Computed values

We ran the bands' velocities (r²SCAN, with PBEsol's spin-orbit correction) on Ag1 Lu1 Mg1 (space group P-62m, no. 189) and found that its r2SCAN plasma frequency is 4.42 eV. We ran DFT (r2SCAN) on F2 Sr2 Zn1 (space group I4/mmm, no. 139) and found that its density is 4.06 g cm⁻³, its energy relative to competing phases is 115 meV atom⁻¹, its cohesive energy (E_coh) is 3.87 eV atom⁻¹ and its electronic DOS g(EF) is 0.40 per eV per atom. We ran r²SCAN+rVV10 on Bi4Te5Se (space group C2/m) and found that its density is 7.37 g cm⁻³, its energy relative to competing phases is 99 meV atom⁻¹, its cohesive energy (E_coh) is 2.75 eV atom⁻¹ and its electronic DOS g(EF) is 0.04 per eV per atom. We ran PET-MAD, by classical dynamics on Ga2 Sn1 Te1 (space group I-42d, no. 122) (temperature: 800) and found that its mean linear thermal expansion coefficient from 300 to 800 K by molecular dynamics with a universal interatomic potential is 11.1 ppm/K. When the (010) facet of Ag2 S3 Si1 (space group Cc, no. 9) is calculated with r²SCAN+rVV10, the surface energy γ is 0.62 J/m2. When the (010) facet of Ag2 Ge1 Hg1 S3 Se1 (space group Cm, no. 8) is calculated with DFT (r2SCAN), the surface energy γ is 0.34 J/m2. When In1 Sc1 Se2 (space group R-3m, no. 166) is calculated with r²SCAN+rVV10, the formation energy per atom is -1.36 eV atom⁻¹. When α-B₆O (temperature: 300) is calculated with DFT (r2SCAN), the maximum directional lattice thermal conductivity at room temperature from the Boltzmann transport equation with r2SCAN is 270.53 W/(m K), the isotope-pure κph at room temperature, averaged over directions (BTE, r2SCAN) is 284.02 W/(m K), the 4-phonon to total scattering rate ratio for heat-carrying modes (phonon BTE, r2SCAN, 300 K) is 1.0 %, the phonon mean-free-path at a normalised accumulated thermal conductivity of 0.5 at room temperature (Peierls–Boltzmann equation, r²SCAN) is 725.0 nm, the κ_lat along the a axis at room temperature from the phonon Boltzmann equation in r2SCAN is 270.53 W/(m K) and the lattice thermal conductivity along the b axis at room temperature (BTE, r2SCAN) is 270.53 W/(m K). We ran DFT (r2SCAN) on TmTa3C4 (space group Cmmm) and found that its hyperbolic bandwidth is 0.00 eV, its C* (CIE L*C*h) is 8, its lightness L* is 62.2, its CIELAB a* is 3, its CIE 1976 colour parameter b* is -8 and its minimum plasma frequency over polarization directions is 5.35 eV. When C3 Ta2 Ti2 (space group R-3m, no. 166) is calculated with DFT (r2SCAN), the formation energy per atom is -0.80 eV atom⁻¹. When α-Sr₂V₂O₇ (space group P-1, no. 2) is calculated with DFT (r2SCAN), the K0 is 58 GPa. We ran r²SCANh on Ag1 O3 Te1 (space group P2₁/m, no. 11) and found that its calculated Eg (direct) is 2.76 eV, its density is 6.85 g cm⁻³ and its energy relative to competing phases is -6 meV atom⁻¹. We ran G0W0@r²SCAN on Sc2CdN (space group Cmcm) and found that its τe at 2 eV (G₀W₀) is 3.5 fs, its hot-electron inelastic mean free path at 2 eV calculated with G0W0 is 0.9 nm, its hot-electron inelastic mean free path at 5 eV calculated with G0W0 is 0.3 nm, its G0W0 hole lifetime at 2 eV is 2.6 fs and its G0W0 hole inelastic mean free path at 2 eV is 1.37 nm. When ordered Hf₀.₇₅Zr₀.₂₅C (space group Pm-3m, no. 221) is calculated with DFT (r2SCAN), the net magnetic moment μ is 0.00 μ_B/atom. When the (110) facet of Ir2 O7 Tl2 (space group Fd-3m, no. 227) is calculated with DFT (r2SCAN), the E_vac − EF is 5.34 eV. When Ag7 Sn1 (space group P-6m2, no. 187) (start: r²SCAN) is calculated with G0W0@r²SCAN, the quasiparticle renormalization factor Z at EF from G₀W₀ on top of r²SCAN is 0.76, the G0W0 band narrowing at the Fermi level (r2SCAN starting point) is -2 % and the r2SCAN+G0W0 occupied QP bandwidth is 7.22 eV.